First-principles data

[DFT-r2SCAN] potassium aurate(011) slab (Pmmm), O-terminated, with KAu beneath, from the bulk band edges: ionization potential = 5.17 eV
[DFT-HSE06] La4Cu3MoO12(001) slab (P2_1/m), O-terminated, with La2MoO5 beneath, from the bulk band edges: ionization potential = 6.40 eV
[DFT-HSE06] KAuS5 (Ibam), (010) surface, ending in half a plane of K over AuS2, from the bulk band edges: ionization potential = 4.87 eV
[DFT-r2SCAN] delafossite AgRhO2(01-12) slab (R-3m), O-terminated, with AgRh beneath, from the bulk band edges: ionization potential = 4.97 eV
[DFT-r2SCAN] AgBiCr4O14(100) slab (I4), O-terminated, with O, a half layer of O and Cr beneath, from the bulk band edges: ionization potential = 8.37 eV
[r2SCAN+rVV10] Sr3Al2As4 (C2/c), (110) surface, ending in AlAs over Sr, from the bulk band edges: ionization potential = 3.79 eV
[r2SCAN+U] Mn3Fe4V6O24(001) slab (P-1), terminated by a half layer of O, with Fe beneath, from the bulk band edges: ionization potential = 6.43 eV
[DFT-HSE06] MgCd2ZnTe4 (I-4), (110) surface, ending in Te over MgCd, from the bulk band edges: ionization potential = 5.84 eV
[DFT-r2SCAN] MgGe2O5(110) slab (C2/c), O-terminated, with MgGeO beneath, from the bulk band edges: ionization potential = 7.56 eV
[DFT-HSE06] natrotantite (Na2Ta4O11), (10-14)-oriented surface, O-terminated, with Na beneath, from the bulk band edges: ionization potential = 8.39 eV
[DFT-HSE06] Cu2CdGeTeSe3(20-1) slab (Cm), Se-terminated, with 2 Cu beneath, from the bulk band edges: ionization potential = 5.94 eV
[DFT-r2SCAN] melilite-type Na2ZnV2O7(101) slab, terminated by O (out of 3 O), with Na, 2 O (out of 3 O) and V beneath, from the bulk band edges: ionization potential = 7.78 eV
[DFT-r2SCAN] Al5O3N3(010) slab (Pmm2), AlN-terminated, with O beneath, from the bulk band edges: ionization potential = 5.70 eV
[DFT-r2SCAN] Sr3Pt2O6 (C2/c), (010) surface, ending in half a plane of Pt over PtO4, from the bulk band edges: ionization potential = 5.58 eV
[DFT-HSE06] olivine manganese orthogermanate(100) slab, Mn-terminated, with 2 O beneath, from the bulk band edges: ionization potential = 5.30 eV
[DFT-r2SCAN] Cs4B9S9(001) slab (P-1), Cs-terminated, with S beneath, from the bulk band edges: ionization potential = 4.12 eV
[r2SCAN+rVV10] arsenic pentasulfide(100) slab (Fdd2), AsS-terminated, with S beneath, from the bulk band edges: ionization potential = 6.66 eV
[DFT-HSE06] YBi15O24 (Pm), (011) surface, ending in 2 O over O and 2 O, from the bulk band edges: ionization potential = 6.15 eV
[r2SCAN+rVV10] Cd3ZnSe4(100) slab (P-43m), terminated by a half layer of Cd, with 2 Se beneath, from the bulk band edges: ionization potential = 5.63 eV
[DFT-HSE06] Y3VO7(110) slab (C222_1), O-terminated, with O and O beneath, from the bulk band edges: ionization potential = 7.22 eV
[DFT-HSE06] Ba2CaTe3(10-12) slab (P-3m1), Ba2CaTe3-terminated, with Ba2CaTe3 beneath, from the bulk band edges: ionization potential = 4.76 eV
[r2SCAN+rVV10] C20H12Cd3N14S6(001) slab (P-1), terminated by S (out of NS), with 2 H (out of H2N), C, 2 C, N (out of H2N), CN, H, N (out of NS) and Cd beneath, from the bulk band edges: ionization potential = 6.54 eV
[DFT-r2SCAN] Sr2YInS5(100) slab (Cmc2_1), Sr2YInS5-terminated, with Sr2YInS5 beneath, from the bulk band edges: ionization potential = 5.33 eV
[DFT-HSE06] NaCa2IO6(001) slab (P2_1/c), Ca-terminated, with O beneath, from the bulk band edges: ionization potential = 5.63 eV